{"formula": "amorphous phase of In-Ga-Zn-O with 3:1:2 cation stoichiometry", "case": "Ga atom (neighbours O at 1.80, 1.81 and 1.84 Å; nearest metal Zn at 3.02 Å; 2.02 Å from the defect) at an O vacancy (charge +1; the missing O was bonded to 1 In, 1 Ga and 2 Zn; nearest metals Ga at 2.0 Å, Zn at 2.1 Å, Zn at 2.3 Å, In at 2.6 Å and Ga at 3.3 Å)", "xc": "HSE06 on r²SCAN geometries", "remark": "not checked against measurements; a learned potential made the glass; this method's Ga and In couplings were 30 to 70% too small in two measured radicals; the isotropic part lacks core polarization; this form is never the stable one in HSE06", "⁶⁹Ga isotropic hyperfine coupling constant [MHz]": 541, "smallest-magnitude principal component of the ⁶⁹Ga HFC tensor [MHz]": 505, "⁶⁹Ga hyperfine tensor eigenvalue of second-largest magnitude [MHz]": 506, "largest-magnitude principal value of the ⁶⁹Ga hyperfine tensor [MHz]": 613}
{"formula": "amorphous In-Ga oxide (In:Ga = 1:5)", "case": "Ga atom (neighbours O at 1.88, 1.90, 1.90, 1.99 and 2.07 Å; nearest metal Ga at 2.91 Å; 3.92 Å from the defect) at an O vacancy (charge +1; the missing O was bonded to 3 Ga; nearest metals Ga at 1.5 Å, Ga at 1.9 Å, Ga at 2.1 Å, Ga at 3.2 Å and Ga at 3.5 Å)", "xc": "LAK on r²SCAN geometries", "remark": "not checked against measurements; a learned potential made the glass; the isotropic part lacks core polarization; this form is never the stable one in HSE06", "⁶⁹Ga isotropic hyperfine coupling constant [MHz]": 34.1, "smallest-magnitude principal component of the ⁶⁹Ga HFC tensor [MHz]": 32.1, "⁶⁹Ga hyperfine tensor eigenvalue of second-largest magnitude [MHz]": 32.4, "largest-magnitude principal value of the ⁶⁹Ga hyperfine tensor [MHz]": 37.7}
{"formula": "Ga₂O₃ in the amorphous phase", "case": "Ga atom (neighbours O at 1.89, 1.90, 1.91, 1.95 and 1.99 Å; nearest metal Ga at 2.85 Å; 4.05 Å from the defect) at an O vacancy (charge +1; the missing O was bonded to 3 Ga; nearest metals Ga at 1.7 Å, Ga at 1.7 Å, Ga at 2.5 Å, Ga at 3.1 Å and Ga at 3.1 Å)", "xc": "HSE06 on r²SCAN geometries", "remark": "not checked against measurements; a learned potential made the glass; this method's Ga and In couplings were 30 to 70% too small in two measured radicals; the isotropic part lacks core polarization; this form is never the stable one in HSE06", "⁶⁹Ga isotropic hyperfine coupling constant [MHz]": 45.5, "smallest-magnitude principal component of the ⁶⁹Ga HFC tensor [MHz]": 43.6, "⁶⁹Ga hyperfine tensor eigenvalue of second-largest magnitude [MHz]": 43.9, "largest-magnitude principal value of the ⁶⁹Ga hyperfine tensor [MHz]": 49.0}
{"formula": "amorphous indium-gallium oxide (1:2 In:Ga)", "case": "Ga atom (neighbours O at 1.82, 1.83 and 1.84 Å; nearest metal Ga at 2.99 Å; 1.98 Å from the defect) with the most spin in its sphere at an O vacancy (charge +1; the missing O was bonded to 3 Ga; nearest metals Ga at 2.0 Å, Ga at 2.1 Å, Ga at 2.4 Å, Ga at 2.8 Å and Ga at 3.3 Å)", "xc": "HSE06 on r²SCAN geometries", "remark": "not checked against measurements; a learned potential made the glass; this method's Ga and In couplings were 30 to 70% too small in two measured radicals; the isotropic part lacks core polarization; this form is never the stable one in HSE06", "⁶⁹Ga isotropic hyperfine coupling constant [MHz]": 1522, "smallest-magnitude principal component of the ⁶⁹Ga HFC tensor [MHz]": 1462, "⁶⁹Ga hyperfine tensor eigenvalue of second-largest magnitude [MHz]": 1466, "largest-magnitude principal value of the ⁶⁹Ga hyperfine tensor [MHz]": 1639}
{"formula": "amorphous gallium-zinc oxide (2:1 Ga:Zn)", "case": "Ga atom (neighbours O at 1.78, 1.81 and 1.83 Å; nearest metal Zn at 3.01 Å; 1.86 Å from the defect) at an O vacancy (charge +1; the missing O was bonded to 3 Ga; nearest metals Ga at 1.6 Å, Ga at 1.9 Å, Ga at 2.2 Å, Zn at 3.4 Å and Ga at 3.5 Å)", "xc": "r²SCAN", "remark": "not checked against measurements; a learned potential made the glass; this method's Ga and In couplings were 30 to 70% too small in two measured radicals; the isotropic part lacks core polarization; this form is never the stable one in HSE06", "⁶⁹Ga isotropic hyperfine coupling constant [MHz]": 231, "smallest-magnitude principal component of the ⁶⁹Ga HFC tensor [MHz]": 202, "⁶⁹Ga hyperfine tensor eigenvalue of second-largest magnitude [MHz]": 203, "largest-magnitude principal value of the ⁶⁹Ga hyperfine tensor [MHz]": 289}
{"formula": "low-density a-InGaZnO₄ (ρ = 5.24 g/cm³)", "case": "Ga atom (neighbours O at 1.82, 1.85 and 1.89 Å; nearest metal Zn at 3.16 Å; 1.84 Å from the defect) with the most spin in its sphere at an O vacancy (charge +1; the missing O was bonded to 2 In, 1 Ga and 1 Zn; nearest metals Ga at 1.8 Å, Zn at 2.3 Å, In at 2.4 Å, In at 3.1 Å and Ga at 3.7 Å)", "xc": "LAK on r²SCAN geometries", "remark": "not checked against measurements; a learned potential made the glass; the isotropic part lacks core polarization; this form is never the stable one in HSE06", "⁶⁹Ga isotropic hyperfine coupling constant [MHz]": 2026, "smallest-magnitude principal component of the ⁶⁹Ga HFC tensor [MHz]": 1960, "⁶⁹Ga hyperfine tensor eigenvalue of second-largest magnitude [MHz]": 1961, "largest-magnitude principal value of the ⁶⁹Ga hyperfine tensor [MHz]": 2157}
{"formula": "amorphous phase of In-Ga-Zn-O with 1:3:2 cation stoichiometry", "case": "Ga atom (neighbours O at 1.82, 1.87 and 1.88 Å; nearest metal Zn at 2.92 Å; 1.76 Å from the defect) with the most spin in its sphere at an O vacancy (charge +1; the missing O was bonded to 3 In and 1 Ga; nearest metals Ga at 1.8 Å, In at 2.4 Å, In at 2.5 Å, In at 2.6 Å and Zn at 3.0 Å)", "xc": "HSE06 on r²SCAN geometries", "remark": "not checked against measurements; a learned potential made the glass; this method's Ga and In couplings were 30 to 70% too small in two measured radicals; the isotropic part lacks core polarization; this form is never the stable one in HSE06", "⁶⁹Ga isotropic hyperfine coupling constant [MHz]": 1971, "smallest-magnitude principal component of the ⁶⁹Ga HFC tensor [MHz]": 1905, "⁶⁹Ga hyperfine tensor eigenvalue of second-largest magnitude [MHz]": 1907, "largest-magnitude principal value of the ⁶⁹Ga hyperfine tensor [MHz]": 2101}
{"formula": "amorphous gallium-zinc oxide (5:1 Ga:Zn)", "case": "Ga atom (neighbours O at 1.84, 1.87 and 1.92 Å; nearest metal Ga at 2.98 Å; 1.61 Å from the defect) with the most spin in its sphere at an O vacancy (charge +1; the missing O was bonded to 2 Ga and 1 Zn; nearest metals Ga at 1.6 Å, Zn at 2.0 Å, Ga at 2.5 Å, Ga at 2.8 Å and Ga at 3.2 Å)", "xc": "HSE06 on r²SCAN geometries", "remark": "not checked against measurements; a learned potential made the glass; this method's Ga and In couplings were 30 to 70% too small in two measured radicals; the isotropic part lacks core polarization; this form is never the stable one in HSE06", "⁶⁹Ga isotropic hyperfine coupling constant [MHz]": 2982, "smallest-magnitude principal component of the ⁶⁹Ga HFC tensor [MHz]": 2901, "⁶⁹Ga hyperfine tensor eigenvalue of second-largest magnitude [MHz]": 2903, "largest-magnitude principal value of the ⁶⁹Ga hyperfine tensor [MHz]": 3143}
{"formula": "amorphous phase of In-Ga-Zn-O with 1:2:1 cation stoichiometry", "case": "metal with the most spin at an O vacancy holding one H (charge 0; with one electron trapped on metals)", "xc": "r²SCAN", "remark": "not checked against measurements; a learned potential made the glass; this method's Ga and In couplings were 30 to 70% too small in two measured radicals; the isotropic part lacks core polarization; such forms are almost never the stable ones; some sites may ionize in a larger cell", "isotropic ⁶⁹Ga hyperfine coupling (highest of 5 sites where that is Ga) [MHz]": 2507, "scatter (1σ) of the isotropic ⁶⁹Ga hyperfine coupling (over 5 sites where that is Ga) [MHz]": 566}
{"formula": "amorphous Ga-Zn oxide (Ga:Zn = 1:1)", "case": "Ga atom (neighbours O at 1.82, 1.83, 1.84 and 1.88 Å; nearest metal Zn at 2.99 Å; 4.72 Å from the defect) at an O vacancy (charge +1; the missing O was bonded to 3 Ga; nearest metals Ga at 1.8 Å, Ga at 2.0 Å, Ga at 2.1 Å, Zn at 3.3 Å and Zn at 3.6 Å)", "xc": "LAK on r²SCAN geometries", "remark": "not checked against measurements; a learned potential made the glass; the isotropic part lacks core polarization; this form is never the stable one in HSE06", "⁶⁹Ga isotropic hyperfine coupling constant [MHz]": 64.8, "smallest-magnitude principal component of the ⁶⁹Ga HFC tensor [MHz]": 62.0, "⁶⁹Ga hyperfine tensor eigenvalue of second-largest magnitude [MHz]": 62.2, "largest-magnitude principal value of the ⁶⁹Ga hyperfine tensor [MHz]": 70.2}
{"formula": "amorphous indium-gallium oxide (1:1 In:Ga)", "case": "Ga atom (neighbours O at 1.83, 1.84, 1.87 and 1.90 Å; H at 1.92 Å; nearest metal Ga at 3.06 Å; 1.92 Å from the defect) at interstitial H (charge 0; as H on metal; nearest metals Ga at 1.9 Å, Ga at 2.5 Å, In at 2.7 Å, Ga at 2.7 Å and In at 2.7 Å)", "xc": "LAK on r²SCAN geometries", "remark": "a learned potential made the glass; the isotropic part lacks core polarization; this form is never the stable one in HSE06", "⁶⁹Ga isotropic hyperfine coupling constant [MHz]": -194, "smallest-magnitude principal component of the ⁶⁹Ga HFC tensor [MHz]": -178, "⁶⁹Ga hyperfine tensor eigenvalue of second-largest magnitude [MHz]": -200, "largest-magnitude principal value of the ⁶⁹Ga hyperfine tensor [MHz]": -204}
{"formula": "amorphous phase of In-Ga-Zn-O with 1:1:2 cation stoichiometry", "case": "Ga atom (neighbours O at 1.81, 1.83 and 1.89 Å; nearest metal Zn at 2.72 Å; 2.3 Å from the defect) with the most spin in its sphere at an O vacancy (charge +1; the missing O was bonded to 1 In, 1 Ga and 2 Zn; nearest metals Zn at 2.2 Å, Ga at 2.3 Å, In at 2.5 Å, Zn at 2.7 Å and Zn at 2.9 Å)", "xc": "HSE06 on r²SCAN geometries", "remark": "not checked against measurements; a learned potential made the glass; this method's Ga and In couplings were 30 to 70% too small in two measured radicals; the isotropic part lacks core polarization; this form is never the stable one in HSE06", "⁶⁹Ga isotropic hyperfine coupling constant [MHz]": 1670, "smallest-magnitude principal component of the ⁶⁹Ga HFC tensor [MHz]": 1601, "⁶⁹Ga hyperfine tensor eigenvalue of second-largest magnitude [MHz]": 1603, "largest-magnitude principal value of the ⁶⁹Ga hyperfine tensor [MHz]": 1806}
{"formula": "amorphous phase of In-Ga-Zn-O with 1:4:1 cation stoichiometry", "case": "Ga atom (neighbours O at 1.86, 1.86, 1.86 and 2.02 Å; nearest metal Zn at 2.75 Å; 1.96 Å from the defect) at an O vacancy (charge +1; the missing O was bonded to 3 Ga and 1 Zn; nearest metals Ga at 1.7 Å, Ga at 2.0 Å, Ga at 2.4 Å, Zn at 2.6 Å and Ga at 3.6 Å)", "xc": "LAK on r²SCAN geometries", "remark": "not checked against measurements; a learned potential made the glass; the isotropic part lacks core polarization; this form is never the stable one in HSE06", "⁶⁹Ga isotropic hyperfine coupling constant [MHz]": 284, "smallest-magnitude principal component of the ⁶⁹Ga HFC tensor [MHz]": 260, "⁶⁹Ga hyperfine tensor eigenvalue of second-largest magnitude [MHz]": 263, "largest-magnitude principal value of the ⁶⁹Ga hyperfine tensor [MHz]": 330}
{"formula": "amorphous phase of In-Ga-Zn-O with 2:1:3 cation stoichiometry", "case": "Ga atom (neighbours O at 1.80, 1.85 and 1.89 Å; nearest metal Zn at 2.73 Å; 2.25 Å from the defect) with the most spin in its sphere at an O vacancy holding one H (charge 0; as H on metal; the missing O was bonded to 2 In, 1 Ga and 1 Zn; nearest metals Zn at 2.1 Å, In at 2.2 Å, In at 2.2 Å, Ga at 2.2 Å and Zn at 3.4 Å)", "xc": "r²SCAN", "remark": "not checked against measurements; a learned potential made the glass; this method's Ga and In couplings were 30 to 70% too small in two measured radicals; the isotropic part lacks core polarization; this form is never the stable one in HSE06", "⁶⁹Ga isotropic hyperfine coupling constant [MHz]": 969, "smallest-magnitude principal component of the ⁶⁹Ga HFC tensor [MHz]": 909, "⁶⁹Ga hyperfine tensor eigenvalue of second-largest magnitude [MHz]": 912, "largest-magnitude principal value of the ⁶⁹Ga hyperfine tensor [MHz]": 1087}
{"formula": "amorphous gallium-zinc oxide (1:5 Ga:Zn)", "case": "Ga atom (neighbours O at 1.80, 1.84, 1.87 and 1.90 Å; nearest metal Zn at 2.69 Å; 2.67 Å from the defect) at an O vacancy holding two H (charge +1; as two H on metals; the missing O was bonded to 2 Ga and 1 Zn; nearest metals Ga at 1.7 Å, Zn at 1.8 Å, Ga at 2.9 Å, Zn at 3.5 Å and Zn at 3.5 Å)", "xc": "LAK on r²SCAN geometries", "remark": "a learned potential made the glass; the isotropic part lacks core polarization; this form is never the stable one in HSE06", "⁶⁹Ga isotropic hyperfine coupling constant [MHz]": -35.5, "smallest-magnitude principal component of the ⁶⁹Ga HFC tensor [MHz]": -35.1, "⁶⁹Ga hyperfine tensor eigenvalue of second-largest magnitude [MHz]": -35.2, "largest-magnitude principal value of the ⁶⁹Ga hyperfine tensor [MHz]": -36.2}